Calculated properties

CCSD(T)//ωB97X-D3(BJ) gives the protonolysis reaction ScHBr2(g) + H2(g) → ScH2Br(g) + HBr(g) (remark: the same calculation in ωB97M-V missed its lab check on transition metals' reaction enthalpies) a 298 K reaction enthalpy of 221.8 kJ/mol.
CCSD(T)//ωB97X-D3(BJ) gives the vapor-phase ligand metathesis of RuCl4 with SiH(CH3)3 giving RuHCl3 and SiCl(CH3)3 (remark: not checked against measurements; a ground state's spin is unsure) a 298 K reaction enthalpy of -104.4 kJ/mol.
PW6B95-D3(BJ)//ωB97X-D3(BJ) predicts that the vapor-phase ligand metathesis of MoOCl4 with Ga(CH3)3 giving MoO(CH3)Cl3 and Ga(CH3)2Cl (remark: not checked against measurements) has a 298 K reaction enthalpy of -62.5 kJ/mol.
CCSD(T)//ωB97X-D3(BJ) predicts that the protonolysis reaction Sn(CH3)2Cl2(g) + HCl(g) → Sn(CH3)Cl3(g) + CH4(g) has a 298 K reaction enthalpy of -86.9 kJ/mol.
PW6B95-D3(BJ)//ωB97X-D3(BJ) gives the formation of Ta(CH2)(CH3)2Cl2 and H2 from Ta(CH3)3Cl2 and a free H atom via gas-phase abstraction (remark: the same calculation in ωB97M-V missed its lab check on transition metals' reaction enthalpies) a 298 K reaction enthalpy of -29.7 kJ/mol.
PW6B95-D3(BJ)//ωB97X-D3(BJ) gives the gas-phase ligand exchange Ti(CH3)2Cp2 + AlCl3 → Ti(CH3)Cp2Cl + Al(CH3)Cl2 (remark: not checked against measurements) a 298 K reaction enthalpy of -52.4 kJ/mol.
r2SCAN-D4//ωB97X-D3(BJ) gives the vapor-phase ligand metathesis of WH(CH3)5 with AlH3 giving WH2(CH3)4 and AlH2(CH3) (remark: not checked against measurements) a 298 K reaction enthalpy of -54.0 kJ/mol.
ωB97M-V//ωB97X-D3(BJ) gives the gas-phase ligand exchange SiF4 + BCl3 → SiClF3 + BCl2F (remark: not checked against measurements) a 298 K reaction enthalpy of -8.0 kJ/mol, a ΔG_rxn (100 °C, 1 bar) of -16.0 kJ/mol, a ΔG_rxn (200 °C, 1 bar) of -18.1 kJ/mol, a ΔG_rxn (300 °C, 1 bar) of -20.3 kJ/mol and a ΔG_rxn (400 °C, 1 bar) of -22.4 kJ/mol.